Simulation summary

## HgSe3Zn2 (#9), As_Se
the study of a defect (r2SCAN+rVV10, against HSE06's band edges, with one trapped carrier's self-interaction removed) results
defect's formation energy in mid-gap, under the growth that favours it: 1.01 eV
defect's formation energy in mid-gap on its cheapest site, under the growth that favours it: 1.01 eV

## Al2Ge2O7 (#15), Na_i
the study of a defect (r2SCAN, against HSE06's band edges, with one trapped carrier's self-interaction removed) results
defect's formation energy in mid-gap, under the growth that favours it: 0.48 eV
interstitial's formation energy in mid-gap, from its element: -1.51 eV

## Hg2Se3Zn (#9), Ag_i
the study of a defect (r2SCAN+rVV10, against HSE06's band edges) results
defect's formation energy in mid-gap, under the growth that favours it: 0.41 eV
interstitial's formation energy in mid-gap, from its element: 0.41 eV

## CuC2N3 (Cmcm), interstitial H
the study of a defect (r2SCAN+rVV10, against HSE06's band edges) results
defect's formation energy in mid-gap, under the growth that favours it: 1.20 eV